Computed values

r2SCAN+rVV10 run on Bi/Li-substituted SrTiO₃ in the perovskite structure (1 Sr-site Bi and 1 Sr-site Li per 4 f.u.), lowest arrangement found, stress-free, space group Pm (remark: not checked against measurements) finished: effective coordination number of Li = 4.2, largest displacement of Li from its ideal site = 0.78 Å, mean bond length of Bi = 2.395 Å, shortest bond of Bi = 2.246 Å, effective coordination number of Bi = 6.5, largest displacement of Bi from its ideal site = 0.52 Å